{"compound": "breakdown of AlH(CH3)2Br already adsorbed on Al/Sc-terminated Al3Sc(111) into AlH(CH3)Br* and CH3*", "method": "harmonic transition-state theory on rev-vdW-DF2", "remark": "this method missed its lab check on barriers; only an estimate, as no saddle converged; further bonds break past the saddle", "decadic logarithm of the forward rate coefficient in s⁻¹ at 200 °C": 1.9, "decadic logarithm of the forward rate coefficient in s⁻¹ at 300 °C": 3.7, "decadic logarithm of the forward rate coefficient in s⁻¹ at 400 °C": 4.9, "log10 of the site-normalized backward rate constant in s⁻¹ at unit coverages, 300 °C": 3.8}
{"compound": "P42/nmc tetragonal ZrO2 containing 6.25% lanthanum and 6.25% tantalum on the metal sites", "system": "-2% biaxial strain relative to the polar phase's (001) plane, lowest-energy orientation for this phase, one Zr28La2Ta2O64 SQS cell", "method": "r²SCAN+rVV10", "remark": "this method missed its lab check", "average clamped static dielectric constant": 46.1, "out-of-plane static dielectric constant at fixed strain, with the fourfold axis along the film normal": 22.8, "smallest principal value of ε_r^S (static)": 22.5, "ε_2^S (static, ε_1^S ≤ ε_2^S ≤ ε_3^S, principal values)": 53.6, "highest principal static relative permittivity at constant strain": 62.2}
{"compound": "Pt-for-W substitution in a freestanding 2H-phase WSe2 monolayer", "method": "HSE06", "remark": "such sites, shapes and spins missed their lab check", "total spin magnetisation (q = +1) [μ_B]": 1, "shortest Pt–Se interatomic distance at charge +1 [Å]": 2.42, "Bader charge of Pt for the defect in charge state +1 [e]": -0.12, "shortest Pt–Se interatomic distance at charge 0 [Å]": 2.43, "Bader charge of Pt for the defect in charge state 0 [e]": -0.09, "total spin magnetisation (q = -1) [μ_B]": 1}
{"compound": "dissociation step *COH → *OH + *C on the (0001) facet of Co", "method": "rev-vdW-DF2", "remark": "not checked against measurements", "ΔE_rxn (species adsorbed separately) [eV]": -0.03}
{"compound": "MeSH adsorbed on amorphous Si3N4 with 4.3 NH2 and 4.3 NH per nm²", "system": "coverage 0.86 per nm², intact", "method": "RPBE-D3//r²SCAN+rVV10", "remark": "not checked against measurements; one small patch, and a learned potential made the glass; the surface is metastable, as it has a lower form", "adsorption energy, negative when adsorption is favourable [eV]": -0.62}
{"compound": "H-terminated Si(100)-(2×1), one H per surface dimer atom", "system": "reaction Si-H* + RuCpEt(CO)2 → Si-Ru(C5H5)(CO)2* + C2H6 (RuCpEt(CO)2 = dicarbonyl(cyclopentadienyl)(ethyl)ruthenium), 1.18 nm² supercell", "method": "HSE06-D3(BJ)//r²SCAN+rVV10", "remark": "not checked against measurements", "ΔE_r for forming the adsorbed products from the non-interacting reactants [eV]": -2.31, "overall reaction energy, separated reactants to separated products [eV]": -2.05, "reaction energy for desorption of the gaseous product [eV]": 0.26}
{"compound": "gaseous ZnEt(tBu)", "system": "name: (tert-butyl)(ethyl)zinc", "method": "PBE0-D3(BJ)//ωB97X-D3(BJ)", "remark": "not checked against measurements; the ion is at best metastable", "adiabatic electron affinity [eV]": -0.27, "anion vertical detachment energy [eV]": 0.36}
{"compound": "lone potassium atom on a free-standing one-layer 1T-HfS2 membrane with one missing S atom in the top face", "method": "r²SCAN+rVV10", "remark": "not checked against measurements", "penetration barrier from above, relative to the landing site [eV]": 4.65, "permeation barrier through the sheet from the lower side, relative to the adsorption site where the atom lands [eV]": 4.60}
{"compound": "theta-alumina", "system": "V_Al defect, charge +1, spin 1, on the Al site with 4 O at a mean 1.77 Å, about C1 symmetry, nucleus: O with 4 Al at 1.80 to 2.04 Å, 2.63 Å from the atom with the most spin", "method": "DD-PBE0 on HSE06 geometries", "remark": "the state is in doubt", "isotropic ¹⁷O HFCC [MHz]": -3.71, "¹⁷O axial hyperfine parameter b with A∥ = a + 2b [MHz]": -2.54, "e²qQ/h for ¹⁷O [MHz]": -0.97, "Voronoi spin population of the atom [electrons]": 0.026}
{"compound": "single Co adatom on Ni-substituted Mo(110) (Ni in 1/4 of the top layer)", "method": "PBEsol", "remark": "the same calculation in r2SCAN+rVV10 missed its lab check on metal adatoms; the added element's arrangement is assumed", "adatom adsorption energy E_ads (gas-phase atom as zero, negative if bound) [eV]": -5.229}
{"compound": "aqueous species Ni(C10H8N2)(H2O)4²⁺", "system": "octahedral, triplet, ligand bound by 2 ring N; ligand, in any protonation state: 2,2′-bipyridine", "method": "B3LYP-D4/C-PCM with no outer waters", "internuclear distance between the most positively charged H and the O bonded to it [Å]": 0.971, "zero-point energy correction [kJ mol⁻¹]": 682.1, "number of atoms coordinated to Ni": 6}
{"compound": "gaseous BH3(PMe3)⁺", "system": "doublet, cation of: trihydrido(trimethylphosphine)boron", "method": "ωB97X-D3(BJ)", "widest angle at boron between B–H and B–P bonds [degrees]": 124}
{"compound": "the gas-phase dissociative electron attachment e⁻ + Co(CO)(NO)(CNMe) → Co(CO)(NO)⁻ + CNMe", "system": "CNMe: methyl isocyanide", "method": "B2GP-PLYP-D3(BJ)//ωB97X-D3(BJ)", "remark": "not checked against measurements", "thermochemical threshold at 0 K [eV]": 0.36}
{"compound": "cubic titanium carbide", "space_group": "Fm-3m", "system": "1/2[1-10](111) slip", "method": "RPBE on r²SCAN geometries", "remark": "not checked against measurements", "unstable SFE with both in-plane and out-of-plane relaxation [mJ/m²]": 2669}
{"compound": "initially bare MgO(100), after replacing 5.7 O per nm² by 2 Cl each", "system": "reaction O(surface) + 2 HCl(g) → 2 Cl(surface) + H2O(g), 1.41 nm² surface cell", "method": "HSE06//r²SCAN+rVV10", "remark": "not checked against measurements; a rebuilt layer, which a real surface needn't reach", "mean energy change of the reaction on going from zero to this coverage [eV]": -0.92, "mean reaction energy between 2.8 nm⁻² and this coverage [eV]": -0.78}
{"compound": "a-InGaZnO4 (cooling rate 270 K/ps)", "system": "In atom (neighbours O at 2.07, 2.10, 2.15 and 2.29 Å; nearest metal Zn at 3.16 Å; 2.15 Å from the defect) with the most spin in its sphere at an O vacancy (charge +1; the missing O was bonded to 2 In and 1 Zn; nearest metals Zn at 1.9 Å, In at 2.2 Å, In at 2.5 Å, Zn at 2.8 Å and Zn at 3.1 Å)", "method": "r2SCAN", "remark": "not checked against measurements; a learned potential made the glass; this method's Ga and In couplings were 30 to 70% too small in two measured radicals; the isotropic part lacks core polarization; this form is never the stable one in HSE06", "¹¹⁵In hyperfine tensor average (A_xx + A_yy + A_zz)/3 [MHz]": 2971, "weakest principal hyperfine coupling to the indium-115 nucleus [MHz]": 2900, "A_mid(¹¹⁵In) (hyperfine principal value of intermediate magnitude) [MHz]": 2902, "largest-magnitude principal value of the ¹¹⁵In hyperfine tensor [MHz]": 3109}
{"compound": "the gas-phase dissociation LaHCl2 → LaCl2 + H", "method": "B2GP-PLYP-D3(BJ)//ωB97X-D3(BJ)", "remark": "not checked against measurements", "0 K bond dissociation energy [eV]": 2.73}
{"compound": "Cu2O(100) with 5.6 bridging OH per nm² (a model of copper's native oxide)", "system": "reaction RuO4 → RuO3* + O*, 1.43 nm² cell, gas at 10 Pa", "method": "transition-state theory on r²SCAN+rVV10", "remark": "this method missed its lab check on sticking probabilities; a lower path may exist; a spin crossing wasn't calculated; a structure isn't fully relaxed; an electron probably moves on adsorption; its electronic state is in doubt; the product can fall back, so it assumes a further step that takes 1 s; with estimated vibrations", "log10 of the site-normalized net reaction rate in s⁻¹ at 150 °C, with competing channels neglected": -11.9, "log10 of the site-normalized net reaction rate in s⁻¹ at 250 °C, with competing channels neglected": -9.8, "log10 of the site-normalized net reaction rate in s⁻¹ at 350 °C, with competing channels neglected": -8.4, "log10 of the site-normalized net reaction rate in s⁻¹ at 450 °C, with competing channels neglected": -7.3}
{"compound": "gas-phase reaction SiH3(NsBu2) → SiH3 + NsBu2", "method": "a collision-limit estimate on ωB97M(2)//PBE0-D3(BJ)", "remark": "not checked against measurements", "log10(k∞,max/s⁻¹) at 200 °C": -21.6, "log10(k∞,max/s⁻¹) at 300 °C": -14.5, "log10(k∞,max/s⁻¹) at 400 °C": -9.6}
{"compound": "P42/nmc tetragonal ZrO2 containing 3.12% zinc and 3.12% molybdenum on the metal sites", "system": "fully relaxed, single Zr30ZnMoO64 SQS", "method": "r²SCAN+rVV10", "Born effective charge Z* of Zn (average) [e]": 2.53, "Born effective charge Z* of Zr (average) [e]": 5.45, "Born effective charge Z* of Mo (average) [e]": 5.92, "Born effective charge Z* of O (average) [e]": -2.69}
{"compound": "amorphous In-Zn oxide (In:Zn = 1:3)", "system": "O atom (bonded to 1 In and 3 Zn at 1.96 to 2.10 Å), defect-free, quenched sample 2", "method": "r2SCAN", "remark": "such values missed their lab check; a learned potential made the glass", "C_Q(¹⁷O) [MHz]": 3.43, "η (EFG)": 0.78}
{"compound": "individual Pt atom on the (100) surface of Cu", "method": "r²SCAN+rVV10", "adatom–surface-atom exchange energy [eV]": -0.555}
{"compound": "aqueous cleavage of the Hf-O bond of Hf(OH)3-OZr(OH)3 (a cluster model of doped or mixed HfO2) by H3PO4", "system": "microsolvated by 3 extra waters, 1 mol/L etchant, metal binds the entering ligand first", "method": "r²SCAN-D4/SMD//B3LYP-D4", "remark": "this method missed its lab check; includes the metal's uptake of water; the metal may hold too few waters; forms with a further bridge, which can be much lower, were left out", "free-energy change from the separated reactants to the third intermediate at 25 °C (scissile bond intact, incoming non-water group coordinated to the metal) [kJ mol⁻¹]": -135.4, "Gibbs energy of the fourth intermediate relative to the separated reactants (with the bond whole and a new group other than water on the metal, 25 °C) [kJ/mol]": -96.2, "Gibbs free energy of the product complex relative to the separated reactants at 25 °C [kJ mol⁻¹]": -62.9}
{"compound": "fcc Cu(111) / 4 atomic planes of fcc Al(111) / fcc Cu(111) junction", "system": "bottom-to-top order, 9:7:9 commensurate interface supercell (surface cells per layer), max. strain 1%, layer-to-layer twist of close-packed rows 19°, then 19°, top and bottom electrodes aligned", "method": "r2SCAN", "remark": "an idealized interface", "interface distance d_int between Al and the top Cu [Å]": 2.15, "shortest Al–Cu(upper) distance [Å]": 2.37}